Calculated properties

1. cubic LaPt2(110)/rhombohedral LaAlO3(10-14) interface: r2SCAN+rVV10 shortest distance across 2.27 Å, interface dipole -1.59 eV